LAK on r2SCAN geometries run on amorphous phase of InGaZnO₄ (3 K/ps quench), O atom (bonded to 2 In, 1 Ga and 1 Zn at 1.91 to 2.35 Å), quenched structure 8, no defects (remark: such values missed their lab check; a learned potential made the glass) finished: ¹⁷O QCC (C_Q) = -2.72 MHz